Simulation summary

Pt(111)-(2×2) with 0.25 ML of O in fcc sites, C atom (in C8H10O2Ru; bonded to 3 C and Ru; one of 2 alike) of the adsorbed product of the step Ru(dmbd)(CO)3 → Ru(dmbd)(CO)2* + CO* (dmbd = 2,3-dimethylbutadiene), θ = 0.94 nm⁻² by r2SCAN+rVV10 (remark: the program warned about the relaxation's electronic state; the product may have lower forms) → shortest C-C bond distance 1.43 Å, C-C bond length (max) 1.50 Å, bond length d(C-Ru) 2.16 Å, height h above the top non-H atom of the adsorbate-free slab 3.2 Å
bare Rh(111) surface, C atom (bonded to H, 2 C and Ru, and to Rh of the surface) of intact adsorbed Ru(EtCp)2, θ = 1.01 nm⁻² by r2SCAN+rVV10 (remark: partly dissociated, with a bond stretched by over 18%) → shortest C-C bond distance 1.48 Å, C-C bond length (max) 1.49 Å, carbon–rhodium bond distance to the surface 2.07 Å, height h above the top non-H atom of the adsorbate-free slab 2.1 Å
bare monoclinic-phase ZrO2 (-111) substrate, C atom (bonded to 2 C and F, and to Zr of the surface) of intact adsorbed hexafluorobutadiene, θ = 0.75 nm⁻² by r2SCAN+rVV10 (remark: at best metastable, as a reacted form is lower) → shortest C-C bond distance 1.43 Å, C-C bond length (max) 1.52 Å, bond length d(C-F) 1.49 Å, carbon–zirconium bond distance to the surface 2.46 Å, height h above the top non-H atom of the adsorbate-free slab 0.9 Å
bare Cu(111) surface, C atom (bonded to 2 C and Co, and to Cu of the surface) of intact adsorbed dicobalt hexacarbonyl tert-butylacetylene, θ = 0.67 nm⁻² by r2SCAN+rVV10 (remark: partly dissociated, with a bond stretched by over 18%) → shortest C-C bond distance 1.43 Å, C-C bond length (max) 1.56 Å, bond length d(C-Co) 2.00 Å, carbon–copper bond distance to the surface 2.07 Å, height h above the top non-H atom of the adsorbate-free slab 2.2 Å